Crystal  Symmetry  Theory  Bulk modulus [GPa]
LaNbAsO  #129  r2SCAN  97
CsRu(NH3)6(ClO4)2Cl2  R-3  r²SCAN+rVV10  22
LaAu<sub>4</sub>Sn<sub>12</sub>  #204  r2SCAN  73
HfNi<sub>6</sub>Ga  #123  r2SCAN  202
Ca<sub>10</sub>(O<sub>2</sub>)(PO<sub>4</sub>)<sub>6</sub>  #147  r2SCAN  96
TiMo<sub>7</sub>  #123  r2SCAN  252
AsPO<sub>5</sub>  #15  r2SCAN  135
C<sub>10</sub>H<sub>16</sub>Cl<sub>6</sub>  #15  r²SCAN+rVV10  13